DFT results

B19 TiPd [Pmma]; HSE06+D3; spin moment of Ti: 0.80 μB
A15 Ti<sub>3</sub>Ir [Pm-3n, No. 223]; HSE06; spin moment of Ti: 0.33 μB
Ti<sub>5</sub>Ge<sub>3</sub> [P6<sub>3</sub>/mcm, No. 193]; PBE; spin moment of Ti: 0.00 μB